DFT results

Calculations on a neutral Cs-site vacancy (12-fold site) in Cs2CO3 (P21/c) (supercell of 24 atoms) with HSE (remark: doubtful) yield a total spin moment per cell of 1 Bohr magnetons.

Calculations on Hf on the Sc site in ScGa2AlN4 (Pm) (1 out of 4) with vdW-DF-C09 (remark: doubtful: the moment doesn't fit the electron count, so bands are partly filled on this k-mesh) yield a total spin moment per cell of 0.579 Bohr magnetons and a maximum site-projected spin moment of 0.101 Bohr magnetons.